Simulation summary

When In4Ga2P3As3 (Cm, No. 8) is calculated with PBEsol, the heat of formation is -0.23 eV atom⁻¹.
We ran PBE on CsCuI3 (P63/mmc) and found that its lowest q = 0 optical phonon frequency ν_opt (minus sign if imaginary) is -32.39 cm-1.
We ran PBEsol on ordered AlP0.6As0.4 (I-4m2, No. 119) (biaxially strained by -2.25% in the (110) plane) (remark: doubtful) and found that its static dielectric constant is 10.8.
We ran PET-OMat-S (machine-learned potential) on GaAl4As5 (R3m) (-0.5% biaxial strain in the (11-20) plane) and found that its E_strain is 0.493 meV/atom and its half-trace of the in-plane stress tensor (compression negative) is -0.691 GPa.
We ran BLYP on a two-dimensional crystal of ZnTeMoO6 and found that its calculated electronic band gap is 3.16 eV.
We ran PBEsol on CdZn2O3 (P63mc, No. 186) and found that its atomic volume is 13.1 Å^3/atom.
When RuNi2Ge (Fm-3m, No. 225) is calculated with PW91, the calculated electronic band gap is 0.00 eV.
We ran PBE on GaYN2 (P3m1, No. 156) and found that its mass per unit volume is 5.116 g/cc, its average distance from each atom to its closest neighbor is 2.044 Å, its unit-cell parameter a is 3.561 Å, its c-axis lattice parameter is 5.516 Å and its mean bond length between the Y site and its 4 nearest neighbours is 2.216 Å.
When Sr6CN2Te (P4/mmm, No. 123) is calculated with HSE06@PBE, the calculated smallest direct gap is 0.747 eV.
When ordered Sn0.5Si0.5O2 (P21/c, No. 14) (+2% uniaxial deformation along [100]) is calculated with TPSS, the directionally averaged hole effective mass (harmonic mean) is 1.440 m_e, the E_strain is 2.810 meV/atom and the uniaxial stress (tension positive) is 4.774 GPa.
When In2GaAlP4 (P3m1, No. 156) is calculated with PET-OMat-S (machine-learned potential), the atomic volume is 23.6 Å^3/atom.
We ran r²SCAN on MgZnGeSb2 (P-6m2) (at 0.5 GPa) and found that its unit-cell parameter a is 4.234 Å, its c-axis lattice parameter is 16.81 Å, its mass per unit volume is 5.164 g/cc, its average distance from each atom to its closest neighbor is 2.650 Å, its shortest Zn–X distance (X in the first shell) is 2.477 Å and its first-shell Zn bond distance (max.) is 2.638 Å.